First-principles data

## bare monoclinic HfO2(-111), Hf atom (bonded to 4 N, and to 2 O of the surface) of intact adsorbed Hf(NEtMe)4, coverage 0.76 per nm²
PBEsol ΔSCF on r²SCAN+rVV10 geometries results
remark: not checked against measurements; less sure for a transition metal in a compound
Hf 4f7/2 binding energy minus that of Hf coordinated to 4 N in gas-phase TEMAHf: 0.49 eV